CsCl-type FeV(110) (slab thickness = 12.0 Å) was studied in r²SCAN+rVV10 (remark: doubtful: it includes the strain energy of another functional's geometry), where its surface energy σ equals 2.85 J m-2. Cd3SeTe2(11-20) (space group P3m1) (slab thickness = 4.5 Å) was studied in LDA, where its VBM depth below vacuum equals 5.59 eV. Within GGA-PBEsol, ε-TiH2(101) (slab thickness = 5.0 Å) is found to have a workfunction of 4.26 eV. O_N in a sheet of Y2BNBr2 (1 out of 4) was studied in vdW-DF-cx, where its DOS within ~0.4 eV of EF equals 0.262 states/eV per atom. Within LAK, Mg3SSe2(10-10) (space group P-3m1) (slab thickness = 13.1 Å) is found to have a VBM depth below vacuum of 4.70 eV. Within GGA-PBEsol, wurtzite GaN(11-20) (space group P6_3mc) (slab thickness = 14.3 Å) is found to have a VBM depth below vacuum of 5.93 eV. In experiments on GaN (P63mc), the ionisation energy is 7.5 eV (p-type; sum of electron affinity and band gap). Within r²SCAN, Ru2BaP2 (space group I4/mmm) is found to have a DOS within ~0.4 eV of EF of 0.312 states/eV per atom. The (010) surface of LiSrSbS3 (space group P21/c) (12.4 Å film) was studied in r²SCAN+SOC (remark: doubtful: it includes the strain energy of another functional's geometry), where its surface energy σ equals 0.70 J m-2.